Crystal & Space group & Method & Mean distance from the Au site to its 2 nearest neighbours [Å] \\
\hline
InAuP$_2$O$_6$ & #5 & PBE+D3(BJ) & 2.168 \\
AuCo$_2$AlO$_4$ & #12 & GGA-PBEsol & 2.063 \\